Within LDA, a two-dimensional (2D) nanosheet of tetragonal PbZnO2 (space group P4mm, tetragonal) (1 layer) is found to have an electron effective mass m* of 0.38 m0.
Within MACE-MPA-0 (machine-learned potential), Sb substituting for Ti in brookite TiO2 (space group Pbca) (1 in 16) is found to have a ΔE_sub of 5.43 eV.